DFT results

r2SCAN+rVV10 run on orthorhombic WPd2 (Immm), point defect Pd(W)[0], in the palladium-rich limit, using a cell of 27 atoms finished: formation energy = 0.0 eV
WC run on Au8Cu (I4/mmm), neutral Cu-on-Au antisite (next to 10 Au and 2 Cu), 27-atom cell, Cu-rich (remark: doubtful: it includes the strain energy of another functional's geometry) finished: formation energy = 0.1 eV
DFT (PBEsol) run on rhombohedral Cd7S2Te5 (R3m), point defect V(Te)[0] (site 4 of 5), 42-atom supercell, elemental reference states finished: formation energy = 2.3 eV
BEEF-vdW run on HfPt6Cu (P4/mmm), neutral Cu-on-Pt antisite (next to 4 Hf and 8 Pt), 32-atom cell, from the pure elements (remark: doubtful: it includes the strain energy of another functional's geometry) finished: formation energy = 0.4 eV
DFT (PBEsol) run on trigonal Ni7Cu2 (P-31m), point defect Ni(Cu)[0], in the nickel-rich limit, using a cell of 27 atoms finished: formation energy = 0.1 eV
PET-OMAD-S (machine-learned potential) run on tetragonal Ta2Pt9Al (P4/mmm), point defect V(Pt)[0] (site 2 of 4), 24-atom supercell, elemental reference states finished: formation energy = 2.0 eV
PET-OMat-S (machine-learned potential) run on tetragonal MgZr2Ti (P4/mmm), point defect Zr(Ti)[0], 36-atom supercell, elemental reference states finished: formation energy = 0.2 eV
r2SCAN+D3(BJ) run on cubic Cu7Zn (Fm-3m), point defect Zn(Cu)[0] (next to 10 Cu and 2 Zn), in the copper-rich limit, using a cell of 32 atoms finished: formation energy = 0.1 eV
r2SCAN+D3(BJ) run on Ti2Nb2C3 (P-1), neutral Ti-on-Nb antisite, 28-atom cell, from the pure elements finished: formation energy = -0.4 eV
DFT (PBEsol) run on orthorhombic Sr2Rh5Zn5 (Pmmm), point defect V(Zn)[0] (next to 4 Rh and 4 Zn), 24-atom supercell, elemental reference states finished: formation energy = 1.9 eV
HSE06 hybrid DFT run on monoclinic In4Ga2As3Sb3 (Pm), point defect Ga(As)[0] (site 2 of 3), 24-atom supercell, elemental reference states (remark: doubtful: it includes the strain energy of another functional's geometry) finished: formation energy = 1.7 eV
r2SCAN meta-GGA run on orthorhombic Zr3Ti4As4 (Immm), point defect Zr(i)[0], 33-atom supercell, elemental reference states finished: formation energy = 2.8 eV
r2SCAN meta-GGA run on hexagonal Hf3Rh3Ni2B (P-62m), point defect Ni(Hf)[0], 27-atom supercell, elemental reference states finished: formation energy = 2.4 eV
GAM run on Ag12CuIn3 (P4/mmm), neutral O interstitial, 32-atom cell, from the pure elements (remark: doubtful: it includes the strain energy of another functional's geometry) finished: formation energy = 0.8 eV
DFT-LDA run on 2H-VSe2 (P6_3/mmc), point defect O(i)[0], in the vanadium-rich limit, using a cell of 24 atoms (remark: doubtful: it includes the strain energy of another functional's geometry) finished: formation energy = 2.0 eV
DFT (PBEsol) run on triclinic PtAu3Ag4 (P-1), point defect V(Ag)[0] (next to 6 Ag, 5 Au and 1 Pt), 32-atom supercell, elemental reference states finished: formation energy = 0.8 eV
r2SCAN meta-GGA run on monoclinic FeCoSb4 (P2/m), point defect Fe(Co)[0], 24-atom supercell, elemental reference states (remark: doubtful: it includes the strain energy of another functional's geometry) finished: formation energy = 0.6 eV
HSE06 hybrid DFT run on tetragonal BaMg2Bi2 (I4/mmm), point defect V(Ba)[0], 45-atom supercell, elemental reference states (remark: doubtful: it includes the strain energy of another functional's geometry) finished: formation energy = 3.4 eV
rVV10 run on orthorhombic P (Amm2), point defect V(P)[0] (site 1 of 4), 24-atom supercell, elemental reference states finished: formation energy = 0.7 eV
HSE06 hybrid DFT run on rhombohedral Y8Ge3SbTe4 (R-3m), point defect N(i)[0], 32-atom supercell, elemental reference states (remark: doubtful: it includes the strain energy of another functional's geometry) finished: formation energy = -0.2 eV
r2SCAN meta-GGA run on monoclinic Cd2SSe (Cm), point defect Li(i)[0], 32-atom supercell, elemental reference states finished: formation energy = -0.1 eV
vdW-DF-C09 run on InAlPSb (Pmm2), neutral P-on-In antisite (site 2 of 3), 24-atom cell, from the pure elements finished: formation energy = 1.7 eV
r2SCAN meta-GGA run on AuAg6In2 (C2/m), neutral In vacancy, 36-atom cell, from the pure elements finished: formation energy = 1.1 eV
TPSS run on tetragonal HfCoGe (P4/nmm), point defect V(Ge)[0], 24-atom supercell, elemental reference states (remark: doubtful: it includes the strain energy of another functional's geometry) finished: formation energy = 3.6 eV
OFR2 run on SnGe6Se3Te4 (Cm), neutral H interstitial, 56-atom cell, from the pure elements (remark: doubtful: it includes the strain energy of another functional's geometry) finished: formation energy = 1.0 eV
MS-PBEl run on Al3As2Sb (Pm), neutral As vacancy (site 1 of 4), 48-atom cell, from the pure elements (remark: doubtful: it includes the strain energy of another functional's geometry) finished: formation energy = 3.8 eV
r2SCAN+SOC run on B2 YIn (Pm-3m), point defect Y(In)[0], in the yttrium-rich limit, using a cell of 32 atoms finished: formation energy = 0.0 eV
DFT (PBEsol) run on BaCaAu2Sb2 (P-3m1), neutral Au vacancy, 24-atom cell, from the pure elements finished: formation energy = 0.7 eV
GAM run on orthorhombic Ga5AlAs2Sb4 (Pmm2), point defect Cu(i)[0], 24-atom supercell, elemental reference states (remark: doubtful) finished: formation energy = 1.2 eV
SevenNet-l3i5 (machine-learned potential) run on trigonal Sr3PdSn3Bi2 (P31m), point defect V(Sn)[0], 27-atom supercell, elemental reference states finished: formation energy = 0.7 eV
PET-OMAD-S (machine-learned potential) run on Ba3Pd4Au4 (I-42m), neutral H interstitial, 33-atom cell, from the pure elements finished: formation energy = -0.2 eV
HSE06 hybrid DFT run on monoclinic CdHgSTe (Pm), point defect V(Cd)[0] (next to 2 S and 2 Te), 24-atom supercell, elemental reference states (remark: doubtful: it includes the strain energy of another functional's geometry) finished: formation energy = 3.5 eV